First-principles data

crystal  space group  case  method  remark  result
Ca3B2N4  Pnnm  Li on Ca's site, site 4g at 0.25 0.24 0, in the growth that favours it most  r2SCAN with HSE06 band edges  further charges may be stable  defect formation energy of the 0 charge state for EF at the valence band edge 2.65 eV; defect formation energy of the -1 charge state for EF at the valence band edge 3.14 eV
Cu₂O₄Zn(311) surface  Fd3̄m  top layer 3 O, then O, from the bulk band edges  DFT-HSE06  -  VBM depth below vacuum 7.47 eV
wurtzite zinc(II) oxide  P6₃mc  interstitial N atom (Nᵢ)  r2SCAN with HSE06 band edges  further charges may be stable  spectral width of the emission at T = 300 K (h⁺ capture, initial q = 0) 0.65 eV
N₁₂OP₆Zn₄  I4̄3m  substitutional Li impurity at the Zn site (Li_{Zn}), in equilibrium with the competing phases the host would decompose into  r2SCAN with HSE06 band edges  -  energy of defect formation with the Fermi level at the gap centre 1.43 eV